Q: What does rev-vdW-DF2 give for atomic O adsorbed on Ru(10-15) precovered with 8.9 CO per nm² (1.35 nm² cell) (remark: the layer rearranges into a higher form than its reference, and a lower one may exist; the search may have missed a lower arrangement of the layer)?
A: The Bader charge on the adsorbate (net) is -0.73 e, the Δφ on adsorption is -0.01 eV and the largest harmonic frequency of the adsorbed species is 610 1/cm.